Simulation summary

At the DFT (PBEsol) level, NiCo$_{4}$ (Immm) (remark: without LO-TO splitting) shows a highest-frequency Γ mode without LO–TO splitting of 259 cm⁻¹.